With DFT (r2SCAN), we obtain for the thallium gold oxide TlAuO₂ (R3̄m) a bulk modulus B0 of 110 GPa.
With DFT (r2SCAN), we obtain for Ag4Cd3Al (P4/mmm) a bulk modulus B0 of 91 GPa.
Calculations on the thallium copper hafnium sulfide TlCuHfS₃ (Cmcm) with r2SCAN+rVV10 yield a bulk modulus B0 of 52 GPa.
With DFT (r2SCAN), we obtain for In3GaN4 (P63mc) a bulk modulus B0 of 152 GPa.
Calculations on intermetallic Ag₄Cd (I4/m) with r2SCAN+rVV10 yield a bulk modulus B0 of 106 GPa.
With DFT (r2SCAN), we obtain for the lanthanum indium oxide La₃InO₆ (Cmc2₁) a bulk modulus B0 of 119 GPa.
With DFT (r2SCAN), we obtain for Zr2Pd2Ag (I4/mmm) a bulk modulus B0 of 137 GPa.
With DFT (r2SCAN), we obtain for intermetallic Nb₇InGa₂₄ (P4/mmm) a bulk modulus B0 of 121 GPa.